PBEsol predicts that a Pt atom occupying an Au lattice site (next to 11 Au and 1 Ti) in TiAu₈ (I4/mmm) (1-in-24 replacement) has a near-Fermi-level density of states (DOS, window half-width ≈ 0.4 eV) of 0.692 states/eV per atom.
MVS gives Sb₂Te₂O₇ (C2/m) an electron effective mass of 0.78 m0.
r2SCAN+SOC predicts that the (001) surface of SrPt4Ga2 (P42/mnm) (8.0 Å film) has a work function of 4.19 eV.
MACE-MPA-0 (machine-learned potential) gives Re₃CdGe₂ (P6/mmm) a bulk modulus B0 of 151 GPa.
HSE06 gives a Pb atom occupying a Sb lattice site in Zr₂Pt₂GaSb (Fdd2) (1-in-4 replacement) a calculated widest gap in the density of states around EF of 1.275 eV and a calculated energy of the lowest unoccupied state relative to the highest occupied state of 0.000 eV.
PET-OMAD-S (machine-learned potential) gives the (11-20) surface of Pt2Ga2Al (P-3m1) (12.7 Å film) a specific surface energy of 1.18 J/m².
PBEsol+SOC predicts that a Pd atom occupying a Mg lattice site in MgCN₂ (R-3m) (1-in-16 replacement) has a net spin magnetisation per cell of 1.994 μB, a largest atomic spin magnetic moment of 1.061 μB and a magnitude of the largest atomic orbital magnetic moment of 0.176 μB.
DD-RSH-CAM predicts that an As atom occupying a S lattice site in ordered BeS₀.₅Se₀.₅ (I-42d) (1-in-8 replacement) has a calculated energy of the lowest unoccupied state relative to the highest occupied state of 0.000 eV.
r2SCAN gives an Ag atom occupying a Ni lattice site in trirutile-type NiTa₂O₆ (1-in-4 replacement) a length of lattice vector a of 4.750 Å, a cell parameter along the c axis of 9.198 Å, an average bond length at the dopant site (6 nearest neighbors) of 2.235 Å and a relative variation of the volume per atom of 2.231 %.
BEEF-vdW predicts that CuAg₂O (C2/m) has a formation energy from the elements of -0.13 eV atom⁻¹.
LDA gives a Cl atom occupying an O lattice site in ScCuOS (R-3m) (1-in-8 replacement) (remark: doubtful) a calculated widest gap in the density of states around EF of 0.459 eV.
HSE06 gives a Br atom occupying an O lattice site in magnetite (Fe₃O₄) (1-in-16 replacement) (remark: doubtful: it includes the strain energy of another functional's geometry) a ΔE_sub of 2.81 eV.
r2SCAN+SOC predicts that a (11-20)-oriented V₂Ru₃Ge₂ surface (R3m) (6.2-Å-thick slab) has a work function of 4.56 eV.
r2SCAN predicts that a Pb atom occupying an In lattice site in Ag₃In (C2/m) (1-in-8 replacement) has a near-Fermi-level density of states (DOS, window half-width ≈ 0.4 eV) of 0.300 states/eV per atom.
LDA gives an As atom occupying a S lattice site (site 3 of 5) in NbW₃S₅Te₃ (P3m1) (1-in-15 replacement) (remark: doubtful: it includes the strain energy of another functional's geometry) a ΔE_sub of 1.67 eV.
PBEsol predicts that the (100) surface of Ni3Fe (P4/nmm) (3.7 Å film) has a specific surface energy of 2.74 J/m².